Formula, Case, Functional, Remark, "Si–Cl distance in the transition state, breaking bond [Å]", "Imaginary frequency of the transition state (magnitude, rigid slab) [1/cm]", net adsorbate charge at the transition state from Bader analysis [e], Change in forward activation energy on including zero-point energy [eV]
Si2Cl6* → SiCl2SiCl3* + Cl* on Si-terminated Mo3Si(110) with 7.4 Cl nm⁻² preadsorbed, 1.35 nm² surface supercell, rev-vdW-DF2, "the barrier may be too high, as the path starts above the reactants' lowest state; the layer rearranges into a higher form than its reference, and a lower one may exist", 2.31, 86, -0.26, -0.02
the reaction SiClF* → SiF* + Cl* on Mo/Si-terminated tetragonal MoSi2(110), -, rev-vdW-DF2, -, 2.79, 105, -0.75, -0.02